[HSE12s] La3Te2S (P-3m1), (11-20) surface, 8.6 Å film: work function = 2.68 eV
[r2SCAN+SOC] NbMo2 (I4/mmm), (001)-oriented surface, slab thickness = 14.3 Å: work function = 3.80 eV